Computed values

[HSE06-D3(BJ)//r²SCAN+rVV10] Si(111), with one H on each top Si atom, etch step (*Si)SiI3 + I(g) → *Si• + SiI4(g) (I• breaking the last Si-Si back bond), 1.15 nm² cell (remark: not checked against measurements; its electronic state is in doubt; without the halogen atom's spin-orbit coupling): reaction energy (from the separated reactants to the adsorbed products, before desorption) = -0.67 eV
[r²SCAN+rVV10//rev-vdW-DF2] dissociation of AlH(N(CH3)2)* into Al(N(CH3)2)* and H* on Al/Ir-terminated IrAl(110) (remark: this method puts whole depositions too far uphill; a bond is so stretched that an adsorbate may be little more than its pieces): reaction energy (each species adsorbed separately) = -0.08 eV
[RPBE//r²SCAN+rVV10] hydroxylated monoclinic-phase ZrO2 (-111), bridging OH site density 4.5 per nm², reaction O-H* + O-HfCl3* → (O)2HfCl2* + HCl (later ligand exchange; following O-H* + HfCl4 → O-HfCl3* + HCl; the grafted Hf is bonded to two O and one OH of the surface), 1.33 nm² cell (remark: not checked against measurements): reaction energy (to the separated products) = 1.65 eV, reaction energy (to the separated products, at the best site found) = 0.91 eV, reaction energy (to the adsorbed products, before desorption) = 1.37 eV, desorption energy of the gaseous product = 0.28 eV
[RPBE//r²SCAN+rVV10] clean Cu(111), reaction HfCp2Cl2 → Hf(C5H5)2Cl* + Cl* (HfCp2Cl2 = dichlorobis(cyclopentadienyl)hafnium), 0.88 nm² cell (remark: not checked against measurements): reaction energy (from the separated reactants to the adsorbed products) = 1.66 eV
[RPBE//rev-vdW-DF2] H loss from adsorbed Mo(NH)I2 to give MoNI2* and H* on β-Mo2N(001) with Mo/N termination (remark: this method puts whole depositions too far uphill; the program warned about an electronic state): reaction energy (each species adsorbed separately) = 0.19 eV
[optB88-vdW//rev-vdW-DF2] CH3C(CH2)NCH(ads) → CH3C(CH)NCH(ads) + H(ads) on Si-terminated CoSi2(111) (remark: not checked against measurements): reaction energy (each species adsorbed separately) = -0.11 eV
[RPBE//rev-vdW-DF2] H abstraction from adsorbed AlH2(N(CH3)2), giving AlH(N(CH3)2)* + H*, on W(110) (remark: this method puts whole depositions too far uphill): reaction energy (each species adsorbed separately) = -0.20 eV
[rev-vdW-DF2] the reaction IrHF5* + H* → IrF5* + H2* on Ir(111) (remark: this method puts whole depositions too far uphill): reaction energy (each species adsorbed separately) = 0.35 eV
[rev-vdW-DF2//r²SCAN+rVV10] chlorine-passivated Si0.5Ge0.5(100)-2×1 surface with a single Cl bonded to every dimer atom, etch step (*Ge)2SiCl2 + HCl(g) → (*Ge)SiCl3 + *GeH (HCl breaking the Si-Ge back bond; once the site has reacted with 1 HCl), at the Si that starts bonded to Cl at 2.05, Cl at 2.07, Ge at 2.40 and Ge at 2.41 Å, whose 2.41 Å bond breaks, 1.22 nm² cell (remark: not checked against measurements; includes the strain of a crowded layer; one random arrangement of the alloy; other bonds change too): reaction energy (from the separated reactants to the product) = 0.36 eV
[r²SCAN+rVV10] amorphous Si3N4 with 4.3 F and 4.3 NH per nm², etch step (*N)2SiF2 + HF(g) + H2O(g) → (*N)SiF3 + *NH + H2O(g) (HF breaking the Si-N back bond, with H2O as the proton's relay; once the site has reacted with 1 HF), at the Si that starts bonded to F at 1.58, F at 1.58, N at 1.72 and N at 1.74 Å, whose 1.72 Å bond breaks, 1.16 nm² cell (remark: not checked against measurements; its edge-sharing tetrahedra may be unusually reactive; one patch of a glass that a learned potential made; one site of one small amorphous model; the surface is metastable, as it has a lower form): reaction energy (from the separated reactants to the separated products) = -1.09 eV, reaction energy (from the separated reactants to the adsorbed products, before desorption) = -1.60 eV
[HSE06-D3(BJ)//r²SCAN+rVV10 with a ωB97M-V cluster correction] 2×1-reconstructed Ge(001), otherwise Cl-terminated, reaction SiH4(g) → SiH3* + H* (dissociative adsorption) at the two atoms of one dimer (bare Ge and bare Ge), 2.56 nm² cell (remark: not checked against measurements): reaction energy (from the separated reactants to the product) = -1.80 eV
[rev-vdW-DF2] ring opening of adsorbed cyclo[CCH(O)CH2CH2CCHCH2CH] to CCHCH2CHCCH2CH2CHO* on Ru(0001) (remark: not checked against measurements): reaction energy (each species adsorbed separately) = -0.59 eV
[RPBE//r²SCAN+rVV10] otherwise adsorbate-free GaN(10-10) surface, reaction C2H5* + H* → C2H6(g) (recombinative desorption) at two bonded surface atoms (Ga-C2H5 and N-H), 1.32 nm² cell (remark: not checked against measurements): reaction energy (to the separated products) = 0.96 eV, reaction energy (to the adsorbed products, before desorption) = 1.16 eV, desorption energy of the gaseous product = -0.20 eV
[r²SCAN+rVV10//rev-vdW-DF2] splitting of CCNC* into C2* + CN* on the mixed aluminum/cobalt-terminated CoAl(110) surface (remark: not checked against measurements; the program warned about an electronic state; the slab's lower magnetic state isn't used): reaction energy (each species adsorbed separately) = -0.61 eV
[r²SCAN+rVV10//rev-vdW-DF2] N2H4* + I* → NH2NH* + HI* on Mo(110) (remark: not checked against measurements): reaction energy (each species adsorbed separately) = 1.33 eV
[r²SCAN+rVV10] bare C54 TiSi2(001) surface, reaction MoO2Cl2 → MoO2Cl* + Cl*, 1.57 nm² cell (remark: not checked against measurements; other bonds change too; the slab has a lower form): reaction energy (from the separated reactants to the adsorbed products) = -5.48 eV
[rev-vdW-DF2] SiCl2N(CH3)2(ads) → SiClN(CH3)2(ads) + Cl(ads) on Si-terminated TaSi2(10-12) (remark: not checked against measurements): reaction energy (each species adsorbed separately) = -0.22 eV
[RPBE//rev-vdW-DF2] SiF2I_ad → SiF2_ad + I_ad on IrSi (011) (Si-terminated, axes b < a < c) (remark: not checked against measurements): reaction energy (each species adsorbed separately) = -0.62 eV
[ωB97M-V//r²SCAN+rVV10] amorphous SiO2 with 4.1 OH per nm², reaction C3H9OSi* + H* → C3H10OSi at a full inhibitor layer of (dimethylamino)trimethylsilane (bound by SiMe3(NMe2) + H* → SiC3H9* + C2H7N; 2.8 per nm²), 1.45 nm² cell (remark: r2SCAN+rVV10 missed its lab check on layers' densities and losses; one patch of a glass that a learned potential made; the slab has a lower form): reaction energy (to the adsorbed products) = 1.45 eV, reaction energy (to the separated products) = 2.17 eV, desorption energy of the gaseous product = 0.72 eV
[HSE06-D3(BJ)//r²SCAN+rVV10] amorphous MoO3 slab with a surface OH density of 4.1 per nm², modeling the native oxide on molybdenum, reaction O-H* + HfCp(OMe)3 → O-Hf(OMe)3* + CpH (HfCp(OMe)3 = (cyclopentadienyl)trimethoxohafnium), 1.46 nm² cell (remark: not checked against measurements; one patch of a glass that a learned potential made): reaction energy (from the separated reactants to the adsorbed products) = -0.93 eV, reaction energy (from the separated reactants to the separated products) = -0.61 eV, desorption energy of the gaseous product = 0.33 eV
[rev-vdW-DF2] elementary step SiCl3CH3* + * → CH3* + SiCl3* on Si-terminated NbSi2(10-12) (remark: not checked against measurements): reaction energy (each species adsorbed separately) = -0.59 eV
[optB88-vdW//rev-vdW-DF2] the reaction Ta(N(CH3)2)4N* → Ta(N(CH3)2)3N* + N(CH3)2* on N-terminated ε-TaN(10-11) (remark: this method puts whole depositions too far uphill): reaction energy (each species adsorbed separately) = -1.85 eV
[r²SCAN+rVV10//rev-vdW-DF2] the reaction AlHF* → AlF* + H* on Al/Rh-terminated RhAl(110) (remark: this method puts whole depositions too far uphill; a bond is so stretched that an adsorbate may be little more than its pieces): reaction energy (each species adsorbed separately) = -0.12 eV
[optB88-vdW//rev-vdW-DF2] reaction CH2C(C)CH2* → CH2C(C)CH* + H* on Al-terminated RuAl(100) precovered with 1.9 tmm per nm², 1.07 nm² cell, tmm: trimethylenemethane (remark: not checked against measurements): reaction energy (each species adsorbed separately) = 1.35 eV